Calculations on an O atom (bonded to 2 Ga and 1 Zn at 1.81 to 2.04 Å) in amorphous multicomponent oxide with In, Ga and Zn cations in a mole ratio of 2:3:1 (defect-free quenched configuration #4) with HSE06 on r2SCAN geometries (remark: such values missed their lab check; a learned potential made the glass) yield a nuclear quadrupole coupling constant C_Q of ¹⁷O of 4.64 MHz.
Calculations on an O atom (bonded to 3 In and 1 Ga at 1.94 to 2.35 Å) in amorphous In-Ga oxide (In:Ga = 2:1) (defect-free, quenched sample 7) with HSE06 on r2SCAN geometries (remark: such values missed their lab check; a learned potential made the glass) yield a nuclear quadrupole coupling constant C_Q of ¹⁷O of 3.64 MHz.
Calculations on an O atom (bonded to 2 Ga; to 3 Ga without the defect; 1.44 Å from the defect) at interstitial H (charge +1; as a hydroxyl; nearest metals Ga at 2.3 Å, Ga at 2.6 Å, Ga at 2.8 Å, Ga at 2.8 Å and Ga at 2.8 Å) in amorphous indium gallium oxide with an atomic In:Ga ratio of 1:5 with r2SCAN (remark: such values missed their lab check; a learned potential made the glass; the sign means little, as η is near 1) yield a nuclear quadrupole coupling constant C_Q of ¹⁷O of 5.36 MHz and a quadrupolar asymmetry parameter ηQ of 0.98.
Calculations on an O atom (bonded to 2 In and 1 Ga; 2.43 Å from the defect) at an O vacancy holding one H (charge -1; as H on metal; the missing O was bonded to 2 In and 1 Ga; nearest metals In at 1.9 Å, In at 1.9 Å, Ga at 1.9 Å, In at 3.3 Å and Ga at 3.5 Å) in amorphous indium gallium oxide with an atomic In:Ga ratio of 1:2 with r2SCAN (remark: such values missed their lab check; a learned potential made the glass; metals trap two of the electrons, and in HSE06 such forms are almost never as stable as charge +1) yield a nuclear quadrupole coupling constant C_Q of ¹⁷O of 4.17 MHz and a quadrupolar asymmetry parameter ηQ of 0.13.
Calculations on an O atom (bonded to 4 In; 2.34 Å from the defect) at interstitial H (charge -1; as H on metal; nearest metals In at 1.8 Å, In at 1.9 Å, In at 2.9 Å, In at 3.2 Å and In at 3.3 Å) in amorphous indium gallium oxide with an atomic In:Ga ratio of 3:1 with LAK on r2SCAN geometries (remark: such values missed their lab check; a learned potential made the glass; usually not the lowest form at this charge) yield a nuclear quadrupole coupling constant C_Q of ¹⁷O of 3.35 MHz.
With r2SCAN, we obtain for an O atom (bonded to 1 In, 1 Ga and 2 Zn at 1.88 to 2.35 Å) in amorphous multicomponent oxide with In, Ga and Zn cations in a mole ratio of 3:1:1 (defect-free quenched configuration #7) (remark: such values missed their lab check; a learned potential made the glass) a nuclear quadrupole coupling constant C_Q of ¹⁷O of -2.82 MHz and a quadrupolar asymmetry parameter ηQ of 0.39.
Calculations on an O atom (bonded to 2 Ga and 1 Zn; 3.59 Å from the defect) at interstitial H (charge -1; as a hydroxyl; nearest metals Ga at 2.4 Å, Ga at 2.6 Å, Ga at 2.8 Å, Ga at 2.9 Å and Ga at 3.1 Å) in amorphous gallium zinc oxide with an atomic Ga:Zn ratio of 2:1 with HSE06 on r2SCAN geometries (remark: such values missed their lab check; a learned potential made the glass; metals trap two of the electrons) yield a nuclear quadrupole coupling constant C_Q of ¹⁷O of 5.97 MHz.
With r2SCAN, we obtain for an O atom (bonded to 3 Ga; 2.57 Å from the defect) at an O vacancy (charge +2; the missing O was bonded to 3 Ga; nearest metals Ga at 2.3 Å, Ga at 2.3 Å, Ga at 2.5 Å, Ga at 3.1 Å and Ga at 3.1 Å) in amorphous form of Ga2O3 (remark: such values missed their lab check; a learned potential made the glass) a nuclear quadrupole coupling constant C_Q of ¹⁷O of 6.23 MHz and a quadrupolar asymmetry parameter ηQ of 0.17.
With r2SCAN, we obtain for an O atom (bonded to 2 Ga and 1 Zn at 1.82 to 1.92 Å) in amorphous gallium zinc oxide with an atomic Ga:Zn ratio of 5:1 (defect-free quenched configuration #5) (remark: such values missed their lab check; a learned potential made the glass) a nuclear quadrupole coupling constant C_Q of ¹⁷O of 5.72 MHz and a quadrupolar asymmetry parameter ηQ of 0.24.
Calculations on an O atom (bonded to 1 Ga and 2 Zn; 2.72 Å from the defect) at interstitial H (charge -1; as H on metal; nearest metals Zn at 1.7 Å, Zn at 1.7 Å, Ga at 3.1 Å, Ga at 3.2 Å and Ga at 3.4 Å) in amorphous gallium zinc oxide with an atomic Ga:Zn ratio of 1:1 with HSE06 on r2SCAN geometries (remark: such values missed their lab check; a learned potential made the glass; usually not the lowest form at this charge) yield a nuclear quadrupole coupling constant C_Q of ¹⁷O of 4.65 MHz.
Calculations on an O atom (bonded to 2 In, 1 Ga and 1 Zn; to 3 In, 1 Ga and 1 Zn without the defect; 3.92 Å from the defect) at interstitial H (charge -1; as a hydroxyl; nearest metals Ga at 2.3 Å, Ga at 2.5 Å, In at 2.6 Å, In at 3.1 Å and In at 3.2 Å) in amorphous multicomponent oxide with In, Ga and Zn cations in a mole ratio of 3:2:1 with LAK on r2SCAN geometries (remark: such values missed their lab check; a learned potential made the glass; metals trap two of the electrons, and in HSE06 such forms are almost never as stable as charge +1; includes a lasting rearrangement of the glass) yield a nuclear quadrupole coupling constant C_Q of ¹⁷O of 2.46 MHz.
Calculations on an O atom (bonded to 3 In and 1 Zn; 2.91 Å from the defect) at an O vacancy with one H 3.2 Å away (charge -1; as H on metal; the missing O was bonded to 3 In and 1 Ga; the metals nearest to the vacant site are Zn at 1.4 Å, In at 1.8 Å, In at 2.3 Å, Ga at 3.0 Å and Ga at 3.5 Å) in low-density a-InGaZnO4 model with ρ = 5.53 g·cm⁻³ with LAK on r2SCAN geometries (remark: such values missed their lab check; a learned potential made the glass; metals trap two of the electrons, and in HSE06 such forms are almost never as stable as charge +1; includes a lasting rearrangement of the glass) yield a nuclear quadrupole coupling constant C_Q of ¹⁷O of 3.32 MHz.